Calculated properties

* interstitial H near the interface of amorphous Al2O3 on β-Ga2O3(-201), d = 5.3 Å from interface 1 into a-Al2O3, bonding: 1 O (q = +1), 2 Al (q = -1): TASK (remark: one site in one model; one charge is only metastable; the same calculation in HSE06 missed its lab check) transition level above valence band of β-Ga2O3 (+1/0) 6.23 eV